Formula; Space group; System; Method; Remark; Specific surface energy [J/m²]
Mg5PtV12O36; C2/m; (201) facet; DFT (r2SCAN); may be polar; 0.84
Mg4NbV4P15O48; P1; (100) surface; r²SCAN+U; -; 0.92
Cu12Al; Im-3; (321) facet; DFT (r2SCAN); -; 1.65
Pb2HfO4; R-3m; (0001) surface; r²SCAN+U; -; 0.04
hexagonal Fe3Sn; -; (21-30) facet; DFT (r2SCAN); -; 1.38
CsY2Si2Te2; P-3m1; (10-10) facet; DFT (r2SCAN); -; 0.42
Mn5Si3-type Y5Si3; -; (11-22) facet; DFT (r2SCAN); -; 1.25
HfNi3; P63/mmc; (20-21) facet, no spin; DFT (r2SCAN); -; 2.51